formula; symmetry; system; method; remark; result
tetragonal TiNbAu; P4/nmm; -; r2SCAN; -; lowest Γ-point phonon frequency excluding acoustic modes (imaginary reported as negative) 83.47 1/cm
orthorhombic Nb₅Ir; Cmmm; cell parameters taken from V₅Ir; r²SCAN+SOC; -; DOS within ~0.2 eV of EF 0.581 states/eV per atom
tetragonal La₃CaMg₂; P4/mmm; -; r2SCAN; doubtful; c-axis Drude plasma frequency 0.755 eV
monoclinic CuCdGaS₃; Cm; -3% (001) biaxial strain; PBE0; -; theoretical band gap Eg 2.2 eV